compound	symmetry	theory	ΔHf [eV atom⁻¹]	experiment
orthorhombic Cr2S3	Immm, orthorhombic	r²SCAN+rVV10	-0.98	Cr2S3 (phase not stated): formation enthalpy = -110 kcal/mol, or -0.954 eV/atom (298 K)